First-principles data

With HSE12, we obtain for BaSrCrTaO6 (space group F-43m, cubic) (at p = 6 GPa) (remark: not the ground state) a lowest optical phonon at the zone centre (negative if imaginary) of 84.55 cm⁻¹.